1. clean (111) surface of iridium, C atom (in C3NiO3; bonded to O and Ni, and to Ir of the surface; one of 2 alike) of the adsorbed product of the step Ni(CO)4 → Ni(CO)3* + CO*, adsorbed at an areal density of 0.98/nm²: PBEsol ΔSCF on r2SCAN+rVV10 geometries (remark: its lab check passed, but had no case like this; the product may have lower forms) core-level C 1s binding energy (from the Fermi level, calibrated to one measured line) 285.93 eV
2. alpha-aluminum(III) oxide, Ag_i defect, N↑ − N↓ equivalent to 1 μB at q = 0 and 0 μB at q = -1, higher-lying local minimum at q = 0: HSE06 (remark: one charge is never the lowest (negative U); one vibration describes it poorly; such barriers missed their lab check, and real ones can be far lower) classical capture barrier from the configuration-coordinate curves (electron capture at charge 0) 0.01 eV, Marcus capture barrier (electron capture at charge 0) 0.00 eV